Calculated properties

Crystal & Space group & Case & Method & Density of states within about 0.2 eV of the Fermi energy [states/eV per atom] \\
\hline
AsCu$_{4}$Sb & P4mm & under uniaxial strain of -2% in the [100] direction & AM05 & 0.308 \\
B2 RuSi & - & - & WC & 0.123 \\